Computed values

crystal & symmetry & method & remark & result \\
\hline
monoclinic Tl₂U₂O₇ & No. 12 & r2SCAN & - & distance between the nearest uranium and oxygen atoms 1.85 Å; distance between the nearest thallium and oxygen atoms 2.61 Å \\
triclinic BiB₃S₆ & No. 1 & r2SCAN & - & volume 17.5 Å3/atom \\
tetragonal Zr₂SiAs₃ & No. 115 & r2SCAN & metallic, and in good metals electrons carry most of the heat & K/G 2.06; longitudinal wave velocity 5.50 km/s; shear sound velocity 2.99 km/s; average sound velocity 3.33 km/s; Debye temperature 375 K; κ_min 0.91 W/(m·K) \\
monoclinic MnTaTe₄ & No. 12 & r²SCAN+rVV10 & - & number of electrons in occupied 3d states per Mn atom 5.5; occupied Mn 3d band centre relative to E_F -3.44 eV; number of electrons in occupied 5d states per Ta atom 3.9; occupied Ta 5d band centre relative to E_F -2.92 eV; number of electrons in occupied 5s states per Te atom 1.9; occupied Te 5s band centre relative to E_F -11.36 eV \\
trigonal LiPbBiCl₆ & No. 163 & r²SCAN+rVV10 shifted to the HSE06 gap & - & n_o(589 nm) 2.13; refractive index at 589 nm for light polarized along c 2.11 \\
monoclinic Ba₄PI₂Br & No. 10 & r²SCAN+rVV10 & - & electric field gradient V_zz at P -0.75 ×10²¹ V/m²; quadrupole asymmetry parameter for phosphorus 0.21; electric field gradient V_zz at Br -1.30 ×10²¹ V/m²; quadrupole asymmetry parameter for bromine 0.43; Br quadrupolar coupling constant C_Q (absolute value) 9.74 MHz; highest nuclear quadrupole resonance frequency of bromine 5.01 MHz \\
rhombohedral K₂Pb(CO₃)₂ & No. 166 & r2SCAN & - & valence-band separation E_v1 − E_v2 0.03 eV \\
TlFeUSe3 & Cmcm & r²SCAN+rVV10 & - & mean Bader charge on thallium atoms 0.61 e; mean Bader charge on iron atoms 0.69 e; mean Bader charge on uranium atoms 1.80 e; mean Bader charge on selenium atoms -1.03 e \\
Co4AlGe3 & R3 & r2SCAN & - & net magnetic moment μ 0.38 Bohr magnetons per atom \\
orthorhombic Sr₂Ca₂Mg₃ & No. 65 & r2SCAN & - & optical dielectric constant (real part, 633 nm) -5.6; imaginary part of the dielectric function at 633 nm 8.4 \\
tetragonal MgCoSi & No. 129 & r2SCAN & - & interband imaginary permittivity ε″ at 0.5 eV 33; interband imaginary permittivity ε″ at 0.75 eV 21; interband imaginary permittivity ε″ at 1 eV 21; interband imaginary permittivity ε″ at 1.25 eV 21; interband imaginary permittivity ε″ at 1.5 eV 17; interband imaginary permittivity ε″ at 2 eV 14 \\
tetragonal Pt₆AuSn & No. 123 & r2SCAN & - & mean Bader charge on platinum atoms -0.22 e; mean Bader charge on gold atoms 0.03 e; mean Bader charge on tin atoms 1.31 e \\
orthorhombic SrYCuSe₃ & No. 63 & r²SCAN shifted to the HSE06 gap & - & calculated onset–gap separation (E_onset − E_gap) 0.71 eV; lowest photon energy with direct absorption coefficient α_dir ≥ 10 μm⁻¹ 3.56 eV; 589 nm absorption coefficient due to k-conserving transitions 0.00 per μm; ideal solar cell efficiency for a 0.5 μm thick absorber with direct absorption only 9.0 % \\
triclinic C₁₀H₁₀N₂O₈S₂Zn & No. 2 & r²SCAN+rVV10 & - & elastic stiffness constant C24 -5.7 GPa; elastic stiffness constant C25 -1.2 GPa; elastic stiffness constant C26 -20.5 GPa; elastic stiffness constant C34 -2.1 GPa; elastic stiffness constant C35 -0.2 GPa; elastic stiffness constant C36 -2.9 GPa \\
orthorhombic FrPdH₂ & No. 63 & HSE06 & - & calculated VBM–CBM gap 0.00 eV \\
trigonal Y₂PoS₂ & No. 164 & r²SCAN+rVV10 shifted to the HSE06 gap & - & calculated onset–gap separation (E_onset − E_gap) 0.67 eV; lowest photon energy with direct absorption coefficient α_dir ≥ 10 μm⁻¹ 2.98 eV; 589 nm absorption coefficient due to k-conserving transitions 0.00 per μm; ideal solar cell efficiency for a 0.5 μm thick absorber with direct absorption only 5.1 % \\